DFT results

Ti3RhCo5Ir3 (space group P2/m) | PET-OMat-S (machine-learned potential) | compression modulus: 215 GPa
Zn5Ni (space group Amm2, No. 38) | DFT (PBEsol) | compression modulus: 120 GPa